Computed values

- MnOF$_2$ (space group #14), (010) slab, t$_{film}$ = 4.9 Å: GGA-PBEsol surface energy 0.21 J/m²
- TaAuAl (space group #129), (100) slab, t$_{film}$ = 8.5 Å: HSE theoretical band gap 0.00 eV